cubic perovskite SnTiO3, started as Pm-3m by WC => energy difference ΔE with respect to the P4mm phase 71.08 meV/atom
AgIn (Pm-3m) by SCAN (remark: doubtful: it includes the strain energy of another functional's geometry) => energy difference ΔE with respect to the P4mm phase 39.38 meV/atom